First-principles data

We ran r2SCAN on TaMoC (space group C2/m, #12) and found that its ε1 at 633 nm is 2.9 and its imaginary part of the dielectric function at 633 nm is 24.

We ran r2SCAN on La3Au4In2 (space group C2/m, #12) and found that its ε1 at 633 nm is -5.6 and its imaginary part of the dielectric function at 633 nm is 15.

We ran r2SCAN on La2MgNi3Sn4 (space group P-4m2, #115) and found that its ε1 at 633 nm is 3.1 and its imaginary part of the dielectric function at 633 nm is 15.

When Ba2Cd (space group I4/mmm) is calculated with r2SCAN+rVV10, the ε1 at 633 nm is -6.1 and the imaginary part of the dielectric function at 633 nm is 7.7.